First-principles data

According to r²SCAN, an O atom (bonded to 3 In and 1 Ga; 2.75 Å from the defect) at an O vacancy holding one H (charge +1; as H on metal; the missing O was bonded to 3 In; nearest metals In at 2.0 Å, In at 2.2 Å, In at 2.3 Å, Ga at 3.2 Å and Zn at 3.6 Å) in amorphous InGaZnO4 of low density (4.75 g/cm³) (remark: not checked against measurements; a learned potential made the glass; without the cell's charged background, about 0.2 eV higher per unit of positive charge; with the core hole its sign may differ) has a ΔEB(O 1s, initial state) with respect to the pristine-film O average of -0.01 eV and an initial-state contribution to the O 1s binding energy shift, referenced to the same atom with no defect present of 0.24 eV.

At the r2SCAN+rVV10 level, Pca2₁ Hf0.5Zr0.5O2 with 3.12% Mg on cation sites, compensated by vacancies on 1.56% of O sites ((001) film at 0% biaxial strain, one quasi-random Zr16Hf15MgO63 cell) shows a mean Bader charge on Mg atoms of 1.77 e, a mean Bader charge on Hf atoms of 2.73 e, a mean Bader charge on Zr atoms of 2.69 e and a mean Bader charge on O atoms of -1.36 e.

At the r²SCAN level, an O atom (bonded to 2 In and 2 Ga; 3.25 Å from the defect) at an O vacancy holding two H (charge 0; as two H on metals; the missing O was bonded to 1 In and 3 Ga; nearest metals Ga at 2.1 Å, Ga at 2.1 Å, In at 2.3 Å, Ga at 2.8 Å and In at 3.5 Å) in amorphous InGaO_x (In/Ga = 1/5) (remark: not checked against measurements; a learned potential made the glass; with the core hole its sign may differ) shows a ΔEB(O 1s, initial state) with respect to the pristine-film O average of -0.47 eV and an initial-state contribution to the O 1s binding energy shift, referenced to the same atom with no defect present of -0.04 eV.

According to r2SCAN+rVV10//rev-vdW-DF2, the reaction Mo(Cp)* + O* → Mo* + cyclo[CH(O)CHCHCHCH]* on Mo(110) (remark: the same calculation in rev-vdW-DF2 missed its lab check; the saddle has no imaginary mode on a rigid slab; the saddle is only one stage's, and another may be higher; a lower path, on which other bonds change too, may exist; the barrier may be far too high, as the path may not begin at the reactant's lowest pose; DFT didn't follow the whole path) has an energy barrier measured from the isolated adsorbed reactants of 2.37 eV.

At the HSE level, a complex of a missing O atom and Al at the Hf position in monoclinic HfO2 (space group P21/c) (charge 0, spin 1/2, on the O site with 3 Hf at a mean 2.08 Å, about C1 symmetry) shows a total spin population on the Al atoms of 0.07 electrons, a total spin population on the Hf atoms of 0.58 electrons and a total spin population on the O atoms of 0.35 electrons.

At the DD-RSH-CAM level, Sn at the W position in 2H-WSe2 shows a nearest-neighbor Sn-Se distance (charge state -2) of 2.62 Å and a Sn displacement from the ideal lattice site, charge state -2 of 0.05 Å.

At the HSE level, boron-doped wurtzite AlN, 16.7% of cation sites, column-ordered along the c direction (stress-free, Al40B8N48 cell, single domain) (remark: the same calculation in r2SCAN+rVV10 missed its lab check) shows a d33 of 5.2 pm/V, a d31 of -2.0 pm/V, a d15 of -1.5 pm/V and a thin-film piezoelectric coefficient d33,f along c, substrate-clamped of 3.89 pm/V.

According to ωB97M(2)//PBE0-D3(BJ), the gas-phase reaction Si(vinyl)4 → Si(vinyl)3 + vinyl (remark: not checked against measurements) has a bond-breaking enthalpy at 298 K of 410.6 kJ/mol.